Computed values

Crystal	Symmetry	Case	Functional	Remark	Result
ordered Mg0.75Cd0.25Te	P-43m	substitutional Ta impurity at the Mg site, atomically ordered alloy	DD-RSH-CAM	spin-orbit coupling matters here, and is left out; less sure for a partly filled d or f shell	(0/-) acceptor level above the valence band 3.17 eV; (0/-) acceptor level below the conduction band 0.19 eV
α-quartz SiO2	P3221	Al–C defect pair (Al_{Si}–C_{Si}), lowest-energy configuration for each charge state	DD-r2SCAN	not checked against measurements	(+/0) donor level above the valence band 2.15 eV; d(E_T − E_V)/dp, +1/0 level 21 meV/GPa; shift per unit pressure of the (+1/0) trap depth measured from the conduction band edge, E_C − E_T 108 meV/GPa
tetragonal GeO2	-	substitutional N impurity at the O site, total magnetization (μB): 1 for q = +4, 0 for q = +3, metastable minimum for q = +3	HSE06	it has rearranged away from the named sites; the same atoms are lower as another defect; one charge is never the lowest (negative U)	(4+/3+) transition level above the valence band 0.58 eV; (4+/3+) transition level below the conduction band 3.19 eV
Ti-on-W substitutional defect in suspended monolayer 2H-WSe2 subjected to 2% equibiaxial tension	-	-	r2SCAN+rVV10	such values missed their lab check	(+/0) donor level above the valence band -0.15 eV; (+/0) donor level below the conduction band 1.61 eV; vacuum-referenced (+1/0) charge transition level -5.59 eV; (0/-) acceptor level above the valence band 0.63 eV; (0/-) acceptor level below the conduction band 0.82 eV; vacuum-referenced (0/-1) charge transition level -4.80 eV
MgO	Fm-3m	Ga on Mg's site next to a vacancy of O, in its lowest form at each charge	DD-r2SCAN	not checked against measurements	(0/-) acceptor level above the valence band 7.44 eV; d(E_T − E_V)/dp, 0/-1 level 50 meV/GPa; shift per unit pressure of the (0/-1) trap depth measured from the conduction band edge, E_C − E_T 14 meV/GPa
diamond cubic Si	-	As–Cl defect pair (As_{Si}–Cl_{i}), total magnetization (μB): 1 for q = +1, 0 for q = 0, metastable minimum for q = +1	HISS	it has rearranged away from the named sites; one charge is never the lowest (negative U); this method missed its lab check	(+/0) donor level above the valence band 0.37 eV; (+/0) donor level below the conduction band 1.05 eV
an extra Rh atom in borosilicate glass with four B to 15 Si	-	mean over cells' lowest sites	DD-PBE0 on r2SCAN geometries	not checked against measurements; the glass is a bond-switching model	(3+/2+) triple donor level above the valence band 0.49 eV; (2+/+) double donor level above the valence band 2.99 eV; (+/0) donor level above the valence band 6.71 eV; (0/-) acceptor level above the valence band 7.70 eV
ordered In0.5Al0.5P	P-4m2	substitutional Be impurity at the Al site	r2SCAN with HSE06 band edges	may be too deep; only probably shallow; this method missed its lab check	(0/-) acceptor level above the valence band 0.10 eV; (0/-) acceptor level below the conduction band 2.17 eV